tetragonal SrCaFe2O4 [P4/mmm] by r2SCAN+U+rVV10 -> energy gain of the FM state over the most stable alternative spin configuration -132 meV per magnetic atom
WFeAl4 [F222] by r2SCAN meta-GGA -> energy gain of the FM state over the most stable alternative spin configuration 131 meV per magnetic atom
monoclinic KLaNbMoO6 [C2/m] by r2SCAN meta-GGA -> energy gain of the FM state over the most stable alternative spin configuration -115 meV per magnetic atom
tetragonal Ba2TaMoO6 [P4/mmm] by r2SCAN meta-GGA -> energy gain of the FM state over the most stable alternative spin configuration -357 meV per magnetic atom